Calculated properties

Task: estimate the r2SCAN+rVV10 with HSE06 band edges result for a Hf_Zn center in ordered Mg₀.₅Zn₀.₅Se (#115) (chemically ordered alloy).
Answer: q_max (stable charge states) 2 e and lowest stable charge state q 0.00 e

Q: What does RPBE//rev-vdW-DF2 give for the reaction Ir(CH2CHCH2)3* → Ir(CH2CHCH2)2(CH2CHCH)* + H* on Ir(111) precovered with 3.1 CH2CHCH2 per nm² (1.61 nm² cell) (remark: the barrier may be far too high, as the path may not begin at the reactant's lowest pose; the reactant is unbound in this method, so this means little)?
A: The forward activation barrier from the adsorbed reactant is 0.46 eV.

Q: What does LAK on r2SCAN geometries give for an In atom (with a share of the trapped electrons; neighbours O at 2.16, 2.22, 2.23 and 2.34 Å; nearest metal Zn at 2.61 Å; 1.88 Å from the defect) at an O vacancy with one H 3.6 Å away (charge -1; as H on metal; the missing O was bonded to 2 In and 1 Ga; the metals nearest to the vacant site are Zn at 1.5 Å, In at 1.9 Å, Zn at 2.1 Å, Zn at 2.6 Å and Ga at 3.0 Å) in a-InGaZnO₄ (cooling rate 270 K/ps) (remark: such values missed their lab check, which had only other elements; a learned potential made the glass; metals trap two of the electrons, and in HSE06 such forms are almost never as stable as charge +1; includes a lasting rearrangement of the glass)?
A: The QCC C_Q for In-115 is -391 MHz and the asymmetry parameter η of the electric field gradient tensor is 0.47.

Task: estimate the DFT (PBEsol) result for Cl transport along the coincidence interface of Mo(110) with TaN(0001) of WC type, N-terminated (lattices matched 15:14 by surface cells, in-plane rotation 0.4°, TaN lattice strained to fit by 1.4% and -0.7%) (remark: the same calculation in r2SCAN missed its lab check; an idealized interface).
Answer: migration energy of the Cl–vacancy pair on Mo sites along [-111] 3.64 eV, migration energy of the Cl–vacancy pair on Mo sites along [1-12] 2.10 eV, activation energy for migration of the Cl interstitial or interstitialcy along [-111] 2.59 eV and activation energy for migration of the Cl interstitial or interstitialcy along [1-12] 1.74 eV

Q: What does rev-vdW-DF2 give for atomic H coadsorbed with a pre-existing Ti adlayer (17.9 atoms nm⁻²) on Al-terminated Al₃Ti(110) (cell cross-section 1.4 nm^2) (remark: the surface itself rearranges; the program warned about an electronic state)?
A: The nearest-neighbour H_ads–Ti_surf distance is 1.95 Å.

Q: What does DFT (r2SCAN) give for an Arᵢ center in W (#229) (lowest-energy site, Ar coordinated by 4 W)?
A: The partial charge on argon from Bader analysis is -0.61 e and the V_Bader(Ar) is 11.5 Å³.

Task: estimate the DD-PBE0 on HSE06 geometries result for an Y_Hf-Ta_Hf pair in ferroelectric orthorhombic HfO₂ (charge +1, spin 1/2, about C1 symmetry, nucleus: O with 3 Hf at 2.09 to 2.17 Å and 1 Y at 3.04 Å, 2.7 Å from the atom with the most spin) (remark: the electron may be partly the host's own).
Answer: ¹⁷O hyperfine coupling (Axx + Ayy + Azz)/3 -7.32 MHz, axial component of the ¹⁷O hyperfine tensor, (A∥ − A_iso)/2 -8.59 MHz, nuclear quadrupole coupling constant of ¹⁷O 0.91 MHz and ∫(ρ↑ − ρ↓) dV over the atom's Voronoi cell 0.049 electrons

Q: What does PBEsol on rescaled r2SCAN geometries give for the Ti-F complex (substitutional Ti and off-center substitutional F on two Ru sites) in ruthenium (P63/mmc, No. 194) (separated by 1.98 Å, their lattice sites by 2.65 Å, 2 host atoms adjacent to both, 2 Ru around F, 96-site supercell) (remark: the same calculation in r2SCAN missed its lab check on indium's pairs in Cu and Ag; may include binding to the vacancy beside F; the interaction reaches far, so further shells and periodic images may matter)?
A: The pair binding energy (positive when binding is favorable) is 0.963 eV.

Task: estimate the RPBE-D3//r2SCAN+rVV10 result for PH₃ on the α-Al₂O₃(0001) facet, hydroxylated with 5.1 terminal and 5.1 bridging OH per nm² (associative (non-dissociative) adsorption at 0.73 nm⁻²) (remark: not checked against measurements).
Answer: energy of adsorption, negative when adsorption is favorable -0.34 eV

Q: What does HISS give for H interstitial near the Al₂O₃–Ge(001) interface (6.8 Å into the Ge from interface 2, the lower (001) face of Ge against Al2O3, bonded to 2 Ge at charge +1, bonded to 1 Ge at charge -1, Fermi level at the VBM of Ge, against H2 molecules) (remark: one site in one model; not checked against measurements)?
A: The formation energy of the defect with charge q = +1 is 1.09 eV and the formation energy of the defect with charge q = -1 is 2.26 eV.

Task: estimate the binary-encounter-Bethe (BEB) theory on Hartree-Fock orbitals with an ωB97M-V threshold result for gaseous CHCl2Br (name: bromodichloromethane) (remark: this method missed its lab check).
Answer: maximum total ionisation cross section by electron impact 11.9 Å²

Q: What does transition-state theory on RPBE//r2SCAN+rVV10 give for the reaction AsH3(g) → AsH2* + H* (dissociative adsorption; AsH2 goes to the Si atom and H to the Ge atom) at the two atoms of one dimer (bare Si and bare Ge) on clean, fully strained Si₀.₅Ge₀.₅(001)-2×1, lattice-matched in plane to Si (strain −2.0%) (periodic surface cell, 2.36 nm²) (remark: r2SCAN+rVV10 missed its lab check on barriers; one random arrangement of the alloy)?
A: The log10(k/s⁻¹) from the adsorbed state at 800 °C is 9.5.